DFT results

Crystal & Space group & System & Functional & Remark & Result \\
\hline
monoclinic HfO2 & P21/c & In on Hf's site next to Ta on Hf's site, in its lowest form at each charge & DD-r2SCAN & not checked against measurements & minimum principal component of the elastic dipole tensor for q = 0 (positive = expansive) -3.0 eV; middle principal value of the elastic dipole tensor P$_{ij}$ at q = 0 (positive = expands the crystal) -2.2 eV; largest eigenvalue of the defect force-dipole tensor at charge 0 (positive when the defect expands the lattice) 0.3 eV \\
alpha-quartz SiO2 & P3221 & C on O's site next to S on O's site, in its lowest form at each charge & DD-r2SCAN & the supercell may bias an open shell's anisotropy; not checked against measurements & P$_{min}$ (q = +1, E$_{F}$ at VBM), lowest principal value of the elastic dipole tensor P$_{ij}$ (P > 0 for expansion) -5.4 eV; intermediate principal component of the defect elastic dipole in charge state +1, Fermi energy at the valence-band maximum, positive for a defect that expands the host 2.5 eV; elastic dipole tensor, max. principal value (q = +1, E$_{F}$ at VBM, > 0 for expansion) 7.1 eV \\